Ca2ScPt7P3 (space group I-4m2), (001) surface; r²SCAN; surface energy 1.30 J m⁻²
CuSc3O5 (space group C2/c); r²SCAN+U; G-modulus 70 GPa; Young modulus 185 GPa